{"compound": "Si3GeN4SeO", "space_group": "P1", "system": "(100) plane strained biaxially by +1.5%", "method": "PBE0@PBE", "theoretical smallest direct gap [eV]": 5.702}
{"compound": "LuTaO4", "space_group": "P2/c", "method": "MACE-MPA-0+D3(BJ) (machine-learned potential)", "formation energy [eV per atom]": -3.52}
{"compound": "ZrPtS4", "space_group": "P3m1", "method": "MACE-MPA-0+D3(BJ) (machine-learned potential)", "bulk modulus [GPa]": 49}
{"compound": "Mg2HgSeTe2", "space_group": "I-4m2", "system": "(001) plane strained biaxially by +2.4%", "method": "PET-MAD-S 1.6 (machine-learned potential)", "remark": "without LO-TO splitting", "highest zone-center phonon frequency [cm⁻¹]": 274}